Calculated properties

ωB97M-V/SMD//B3LYP-D4 predicts that the aqueous cleavage of the Si-H bond of Si(SiH3)3-H (a cluster model of silicon) by two HF (3 additional explicit water molecules, 1 M preassociated etchant, direct pathway without adduct formation) (remark: this method missed its lab check) has a Gibbs free energy of activation ΔG‡ at 25 °C for the greatest climb from the reactants or any previously reached minimum of 101.2 kJ mol⁻¹ and a common logarithm of the transition-state theory (TST) rate per bond per second with 1 molar pre-associated etchant at 25 °C of -4.9.